According to r2SCAN, Ca3Mg7In4 (C2/m) has an absorption cross section per unit volume of a small sphere in water from 400 to 700 nm of 17 μm²/μm³ and an absorption cross section per unit volume of a small sphere in water from 700 to 1350 nm of 4.3 μm²/μm³.

According to r2SCAN, Y<sub>2</sub>HfNiCu<sub>2</sub>Al<sub>3</sub> (Amm2, orthorhombic) has an absorption cross section per unit volume of a small sphere in water from 400 to 700 nm of 16 μm²/μm³ and an absorption cross section per unit volume of a small sphere in water from 700 to 1350 nm of 6.3 μm²/μm³.

According to r2SCAN, RhPt (C2/m, monoclinic) has an absorption cross section per unit volume of a small sphere in water from 400 to 700 nm of 7.7 μm²/μm³ and an absorption cross section per unit volume of a small sphere in water from 700 to 1350 nm of 1.5 μm²/μm³.

At the r2SCAN level, Pd<sub>9</sub>In<sub>2</sub>Bi (P4/mmm, tetragonal) shows an absorption cross section per unit volume of a small sphere in water from 400 to 700 nm of 14 μm²/μm³ and an absorption cross section per unit volume of a small sphere in water from 700 to 1350 nm of 3.1 μm²/μm³.

At the r2SCAN level, Ta<sub>2</sub>Pd<sub>5</sub>Pt<sub>5</sub> (C2/m, monoclinic) shows an absorption cross section per unit volume of a small sphere in water from 400 to 700 nm of 9.2 μm²/μm³ and an absorption cross section per unit volume of a small sphere in water from 700 to 1350 nm of 3.2 μm²/μm³.

At the r2SCAN level, Y<sub>2</sub>IrAu<sub>3</sub>Al<sub>4</sub> (P-4m2, tetragonal) shows an absorption cross section per unit volume of a small sphere in water from 400 to 700 nm of 22 μm²/μm³ and an absorption cross section per unit volume of a small sphere in water from 700 to 1350 nm of 6.1 μm²/μm³.

At the r2SCAN level, MnNiRhZn (F-43m, cubic) shows an absorption cross section per unit volume of a small sphere in water from 400 to 700 nm of 16 μm²/μm³ and an absorption cross section per unit volume of a small sphere in water from 700 to 1350 nm of 4.7 μm²/μm³.

According to r2SCAN, Ba<sub>2</sub>PdPt<sub>3</sub>Sb<sub>4</sub> (P-4m2, tetragonal) has an absorption cross section per unit volume of a small sphere in water from 400 to 700 nm of 23 μm²/μm³ and an absorption cross section per unit volume of a small sphere in water from 700 to 1350 nm of 7.9 μm²/μm³.

According to r2SCAN, YPt4Ga6 (P-6m2) has an absorption cross section per unit volume of a small sphere in water from 400 to 700 nm of 19 μm²/μm³ and an absorption cross section per unit volume of a small sphere in water from 700 to 1350 nm of 3.8 μm²/μm³.

At the r2SCAN level, LaAuGa<sub>2</sub>Al (Imm2, orthorhombic) shows an absorption cross section per unit volume of a small sphere in water from 400 to 700 nm of 13 μm²/μm³ and an absorption cross section per unit volume of a small sphere in water from 700 to 1350 nm of 4.4 μm²/μm³.

At the r2SCAN level, ScZr2Zn2 (Cmcm) shows an absorption cross section per unit volume of a small sphere in water from 400 to 700 nm of 14 μm²/μm³ and an absorption cross section per unit volume of a small sphere in water from 700 to 1350 nm of 4.5 μm²/μm³.

At the r2SCAN level, CaPd<sub>5</sub>As<sub>2</sub> (Immm, orthorhombic) shows an absorption cross section per unit volume of a small sphere in water from 400 to 700 nm of 22 μm²/μm³ and an absorption cross section per unit volume of a small sphere in water from 700 to 1350 nm of 7.3 μm²/μm³.